First-principles data

| Compound | Space group | System | Functional | Static permittivity, as AMSET was given it | Polar phonon's effective energy [meV] |
|---|---|---|---|---|---|
| Bi$_4$Al$_2$S$_9$ | P$\bar{3}$c1 | - | phonons at Γ and the response to a field (r2SCAN+rVV10) | 31.9 | 34 |
| Ruddlesden–Popper Ba$_3$Sn$_2$O$_7$ | - | - | phonons at Γ and the response to a field (r2SCAN) | 17.2 | 54 |
| LaAgOSe | P4/nmm | - | phonons at Γ and the response to a field (r2SCAN) | 21.8 | 32 |
| Bi3ScS6 | R-3 | - | phonons at Γ and the response to a field (r2SCAN) | 32.9 | 30 |
| MgSb$_4$Te$_7$ | P$\bar{3}$m1 | - | phonons at Γ and the response to a field (r2SCAN+rVV10) | 102.9 | 18 |
| LiCuGa2Te4 | I-4 | - | phonons at Γ and the response to a field (r2SCAN) | 11.1 | 25 |
| ordered CdSe$_{0.25}$S$_{0.75}$ | Pmn2$_1$ | - | phonons at Γ and the response to a field (r2SCAN+rVV10) | 9.0 | 34 |
| PbSb$_2$Te$_4$ | R$\bar{3}$m | - | phonons at Γ and the response to a field (r2SCAN+rVV10) | 156.2 | 17 |
| TlLaSe$_2$ | R$\bar{3}$m | - | phonons at Γ and the response to a field (r2SCAN+rVV10) | 19.6 | 19 |
| NbSe$_2$Br$_2$ | P$\bar{1}$ | - | phonons at Γ and the response to a field (r2SCAN+rVV10) | 7.3 | 22 |
| NaSrP | P$\bar{6}$2m | temperature: 300, bands: hse06, carriers: electrons, doping: 19 | phonons at Γ and the response to a field (r2SCAN) | 15.7 | 32 |
| Bi(N$_3$)$_3$ | P$\bar{1}$ | - | phonons at Γ and the response to a field (r2SCAN) | 14.2 | 27 |
| Ag$_2$CdSiSeS$_3$ | Cm | - | phonons at Γ and the response to a field (r2SCAN) | 9.3 | 27 |
| W$_3$Se$_5$S | C2/m | temperature: 300, bands: hse06, carriers: holes, doping: 19 | phonons at Γ and the response to a field (r2SCAN+rVV10) | 11.6 | 32 |
| SrV$_2$O$_6$ | Pnma | - | phonons at Γ and the response to a field (r2SCAN) | 15.6 | 51 |
| LuZnGaO4 | R3m | - | phonons at Γ and the response to a field (r2SCAN) | 12.8 | 66 |